First-principles data

* tetragonal Sr4BiP2 (No. 122), barium at the strontium position, 1 in 16: HSE06 hybrid DFT mean density of states in a window of roughly ±0.4 eV centred on E_F 0.614 states/eV per atom